DFT results

Q: What does r2SCAN+rVV10 give for the reaction Ga-O + H2 → Ga-H + H-O of one molecule with one Ga-O bond in InGaZnO₄ in non-crystalline form (at one 2.13 Å bond picked for a low transition state, with the attacked Ga bonded to 5 O, and the leaving O to 2 Zn, 1 In and 1 Ga at angles of 93°, 121° and 129° to the bond, in the product) (remark: a learned potential made the glass; reducing the cations instead may be far more favourable)?
A: The Bader charge of the attacked Ga is 1.74 e, the Bader charge of the leaving O is -1.26 e, the Bader charge of the molecule's attacking H is -0.36 e and the Bader charge of the transferred H is 0.57 e.